First-principles data

InGa3Se3S [Pm] | PET-OMat-S+D3(BJ) (machine-learned potential) | formation enthalpy: -0.56 eV/atom
orthorhombic PdSiZr [Pnma, No. 62], Cd dopant on a Pd site (CdPd), 1 of 8 replaced | r²SCAN | substitution energy E_sub: 2.31 eV
tetragonal GaInP2 [P-4m2, No. 115], neutral P vacancy (VP) (site 4 of 4), calculated in a cell of 32 atoms | HSE (remark: doubtful: the cell, or its vacuum, may be too small for this result) | calculated largest eigenvalue gap in the neighborhood of the Fermi level: 0.610 eV | calculated gap between the highest occupied and lowest unoccupied levels: 0.000 eV [experimental value: undoped Ga0.5In0.5P (alloy, F-43m): band gap 1.9 eV (298 K, direct, random alloy (disordered Ga/In))]
monoclinic Ca2MoO8W [P2/c, No. 13] | r²SCAN | formation enthalpy: -2.83 eV/atom
tetragonal Pd5Zr3 [P4/mmm, No. 123], neutral Zr on the Pd site (ZrPd) (site 2 of 3), Zr-rich limit, 32-atom supercell | HSE (remark: doubtful: it includes the strain energy of another functional's geometry) | energy of formation: 1.41 eV
tetragonal CrMnSi2Y [I-4m2, No. 119], Cu dopant on a Mn site (CuMn), 1 of 5 replaced | r²SCAN | unit-cell edge length a: 4.001 angstrom | unit cell dimension c: 10.48 angstrom | average distance from the dopant site to its 4 nearest neighbors: 2.416 angstrom | volume change per atom: -0.574 %
monoclinic Au3BaSi [C2/m, No. 12] | GGA-PBEsol | electronic density of states near the Fermi level (within about 0.4 eV): 0.415 states/eV per atom
cubic BaMnO6SrZr [F-43m, No. 216] | LDA+U (remark: not the ground state) | mean atomic volume: 12.4 Å³ per atom